Simulation summary

arsenic(III) selenide, silicon atom occupying an arsenic lattice site (6-fold site) in a sheet, doped with 12.5% silicon by GGA-PBEsol → work function 4.32 eV
YCu2Si2, (100) film, about 8 Å thick, with Ni for the outermost Cu by HSE → work function 4.25 eV
(10-10) hexagonal Y6FeSn2 surface in P-62m, 13.9 Å thick film by GGA-PBEsol → work function 3.19 eV
(0001) hexagonal GdCd3 surface in P6_3/mmc, 4.9 Å thick film by HSE → work function 3.71 eV
Y3RhPd2InSn2 in Amm2, (110) surface, 3.6 Å film by HSE → work function 3.29 eV
(110) tetragonal Sc5Co4Pd surface in P4/mmm, 4.3 Å thick film by vdW-DF2 → work function 2.76 eV
(100) orthorhombic Rh3Ga surface in Pmmn, 6.6 Å thick film by r2SCAN+SOC → work function 4.81 eV
(110) tetragonal Sc4PtIn3 surface in P4/mmm, 11.4 Å thick film by r²SCAN → work function 3.77 eV
Au6Ag5Sn, thin film exposing the (010) face, ~9 Å thick ({11-20} of the parent hexagonal lattice), outermost Ag replaced by Pd by rMS-RPBEl → work function 4.73 eV
(100) orthorhombic BaInSb surface in Pnma, 8.2 Å thick film by mBEEF → work function 3.55 eV
La2Pd6P in R-3m, (0001) surface, 11.3 Å film by GGA-PBEsol → work function 4.30 eV
(100) monoclinic Au6Ag2Zn3 surface in C2/m, 13.9 Å thick film by HISS → work function 4.62 eV
monoclinic SnSb3Te6 in Cm, nanosheet, 1 layer thick by LDA → work function 5.02 eV
BaSr, (001) film, about 10 Å thick, with Eu for the outermost Sr by r²SCAN → work function 2.40 eV
(110) tetragonal Ti3Ni2 surface in P4/mmm, 4.2 Å thick film by r²SCAN → work function 4.00 eV
IrIn in C2/m, (100) surface, 12.0 Å film by MS-PBEl (remark: doubtful: the cells may differ in a second way, such as a distortion that only some of them made, so their differences needn't come from the stated change) → work function 4.01 eV
(110) tetragonal VW3Cr4 surface in P4/mmm, 6.3 Å thick film by HSE → work function 4.94 eV
Nb6Ni7, thin film exposing the (10-11) face, with a thickness of about 8 Å by GGA-PBEsol → work function 4.24 eV
(100) tetragonal SrZn2AlSi surface in I4mm, 6.4 Å thick film by HSE12s → work function 3.64 eV
Ti2Rh3, (001) film, about 8 Å thick by HSE → work function 4.20 eV
Au3Cu in Pm-3m, (311) surface, 3.6 Å film by r²SCAN → work function 4.83 eV
(100) tetragonal NiBi4 surface in P4/nbm, 9.7 Å thick film by GGA-PBEsol → work function 3.74 eV
Hf2AlN in R-3m, (11-20) surface, 4.7 Å film by HSE → work function 3.50 eV
Ta2Co3Sn, thin film exposing the (10-10) face, ~13 Å thick, indexed on the ordered crystal's axes by r²SCAN → work function 4.49 eV